Calculated properties

crystal	system	functional	remark	result
gaseous AlH(iPr)	name: hydrido(isopropyl)aluminium	PBE0-D3(BJ)//ωB97X-D3(BJ)	-	AIE 6.51 eV
gaseous GaMe2(NH2)	name: amidodimethylgallium	CCSD(T)//ωB97X-D3(BJ)	not checked against measurements	AIE 8.69 eV
gaseous RuCl2(CO)2	name: dicarbonyldichlororuthenium	ωB97M-V//ωB97X-D3(BJ)	not checked against measurements; a ground state's spin is unsure	AIE 9.38 eV
gaseous AsMe	name: methylarsenic	CCSD(T)//ωB97X-D3(BJ)	-	AIE 8.62 eV
gaseous PMe(SMe)	name: (methanethiolato)(methyl)phosphorus	ωB97M-V//ωB97X-D3(BJ)	not checked against measurements	AIE 7.02 eV
gaseous GaHBr2	name: dibromohydridogallium	PBE0-D3(BJ)//ωB97X-D3(BJ)	not checked against measurements	AIE 9.99 eV; vertical electron affinity 0.32 eV; EA (adiabatic) 1.44 eV; E(neutral) − E(anion) at the anion's equilibrium geometry 2.55 eV
gaseous SnCl(thf)	name: chloro(tetrahydrofuran)tin	ωB97M-V//ωB97X-D3(BJ)	not checked against measurements	AIE 5.88 eV
gaseous TaO2F	name: fluorodioxotantalum	B2GP-PLYP-D3(BJ)//ωB97X-D3(BJ)	not checked against measurements	AIE 10.70 eV; vertical electron affinity 2.49 eV; EA (adiabatic) 2.62 eV; E(neutral) − E(anion) at the anion's equilibrium geometry 2.76 eV